Compound, Space group, Functional, Remark, Result
YMnAu4, P4/mmm, PBEsol, -, elastic stiffness constant C13 108.9 GPa; elastic stiffness constant C33 194.8 GPa; elastic stiffness constant C44 41.78 GPa; maximum atom-resolved spin moment 3.978 Bohr magnetons; Poisson's ratio (Voigt–Reuss–Hill average) 0.367
Ti₃Mo₂Co, P4/mmm, PBEsol, -, elastic stiffness constant C13 131.4 GPa; elastic stiffness constant C33 293.2 GPa; elastic stiffness constant C44 34.99 GPa; maximum atom-resolved spin moment 0.333 Bohr magnetons; Poisson's ratio (Voigt–Reuss–Hill average) 0.402; longitudinal wave velocity of the polycrystalline aggregate 5.590 km/s
Co3PdNi2, P-6m2, PBEsol, -, elastic stiffness constant C13 137.9 GPa; elastic stiffness constant C33 401.2 GPa; elastic stiffness constant C44 81.88 GPa; maximum atom-resolved spin moment 1.818 Bohr magnetons; Poisson's ratio (Voigt–Reuss–Hill average) 0.312; longitudinal wave velocity of the polycrystalline aggregate 6.000 km/s
Cd₃Zn₂Se₂Te₃, R3m, PBEsol, -, elastic stiffness constant C13 32.07 GPa; elastic stiffness constant C33 84.05 GPa; elastic stiffness constant C44 15.43 GPa; Poisson's ratio (Voigt–Reuss–Hill average) 0.335; longitudinal wave velocity of the polycrystalline aggregate 3.555 km/s; S-wave velocity of the polycrystalline material 1.772 km/s
Mn₂ZnO₆, P-31m, r2SCAN, -, elastic stiffness constant C13 113.0 GPa; elastic stiffness constant C33 194.6 GPa; elastic stiffness constant C44 45.74 GPa; maximum atom-resolved spin moment 2.354 Bohr magnetons; Poisson's ratio (Voigt–Reuss–Hill average) 0.334; longitudinal wave velocity of the polycrystalline aggregate 6.874 km/s
Pb₄CdSTe₄, R-3m, PBEsol, -, elastic stiffness constant C13 39.17 GPa; elastic stiffness constant C33 67.72 GPa; elastic stiffness constant C44 27.37 GPa; Poisson's ratio (Voigt–Reuss–Hill average) 0.315; longitudinal wave velocity of the polycrystalline aggregate 3.094 km/s; S-wave velocity of the polycrystalline material 1.609 km/s
Mn₃Co₅Ni₂, P4mm, PBEsol, not the ground state, elastic stiffness constant C13 194.3 GPa; elastic stiffness constant C33 377.1 GPa; elastic stiffness constant C44 187.8 GPa; maximum atom-resolved spin moment 1.690 Bohr magnetons; Poisson's ratio (Voigt–Reuss–Hill average) 0.266
V₃FePt₁₂, P4/mmm, r2SCAN, -, elastic stiffness constant C13 198.9 GPa; elastic stiffness constant C33 356.9 GPa; elastic stiffness constant C44 134.5 GPa; maximum atom-resolved spin moment 3.634 Bohr magnetons; Poisson's ratio (Voigt–Reuss–Hill average) 0.310
HgP₂, P4₃2₁2, PBEsol, -, elastic stiffness constant C13 50.82 GPa; elastic stiffness constant C33 114.2 GPa; elastic stiffness constant C44 36.41 GPa; Poisson's ratio (Voigt–Reuss–Hill average) 0.289; longitudinal wave velocity of the polycrystalline aggregate 4.132 km/s; S-wave velocity of the polycrystalline material 2.250 km/s
Sc₂GeS, R-3m, PBEsol, -, elastic stiffness constant C13 67.90 GPa; elastic stiffness constant C33 148.0 GPa; elastic stiffness constant C44 77.89 GPa; Poisson's ratio (Voigt–Reuss–Hill average) 0.299; longitudinal wave velocity of the polycrystalline aggregate 5.799 km/s; S-wave velocity of the polycrystalline material 3.107 km/s
KLi2AcBi2, P-3m1, PBEsol, -, elastic stiffness constant C13 11.59 GPa; elastic stiffness constant C33 24.03 GPa; elastic stiffness constant C44 18.46 GPa; Poisson's ratio (Voigt–Reuss–Hill average) 0.155; longitudinal wave velocity of the polycrystalline aggregate 2.772 km/s; S-wave velocity of the polycrystalline material 1.772 km/s
MgTaRh2, P4/mmm, PBEsol, -, elastic stiffness constant C13 117.1 GPa; elastic stiffness constant C33 171.4 GPa; elastic stiffness constant C44 79.26 GPa; Poisson's ratio (Voigt–Reuss–Hill average) 0.315; longitudinal wave velocity of the polycrystalline aggregate 4.371 km/s; S-wave velocity of the polycrystalline material 2.271 km/s
V7Fe6, R-3m, PBEsol, -, elastic stiffness constant C13 160.6 GPa; elastic stiffness constant C33 316.0 GPa; elastic stiffness constant C44 78.66 GPa; maximum atom-resolved spin moment 0.906 Bohr magnetons; Poisson's ratio (Voigt–Reuss–Hill average) 0.314; longitudinal wave velocity of the polycrystalline aggregate 6.940 km/s
Ti₃Si₄C₇, R3m, PBEsol, -, elastic stiffness constant C13 97.28 GPa; elastic stiffness constant C33 402.8 GPa; elastic stiffness constant C44 10.61 GPa; Poisson's ratio (Voigt–Reuss–Hill average) 0.374
SrCuCrAs₂, I-4m2, PBEsol, -, elastic stiffness constant C13 50.31 GPa; elastic stiffness constant C33 71.97 GPa; elastic stiffness constant C44 28.65 GPa; maximum atom-resolved spin moment 2.738 Bohr magnetons; Poisson's ratio (Voigt–Reuss–Hill average) 0.307; longitudinal wave velocity of the polycrystalline aggregate 4.102 km/s
Sr₄Sb₂O, I4mm, PBEsol, -, elastic stiffness constant C13 26.25 GPa; elastic stiffness constant C33 55.27 GPa; elastic stiffness constant C44 24.69 GPa; Poisson's ratio (Voigt–Reuss–Hill average) 0.236; longitudinal wave velocity of the polycrystalline aggregate 4.022 km/s; S-wave velocity of the polycrystalline material 2.364 km/s